Simulation summary

When Ga8Te3Se5 [Cm] is calculated with r2SCAN+D3(BJ), the formation energy is -0.56 eV/atom.

We ran TPSS on Ca2PtRhSi2 [P21/m] (remark: doubtful: it includes the strain energy of another functional's geometry) and found that its formation energy is -0.80 eV/atom.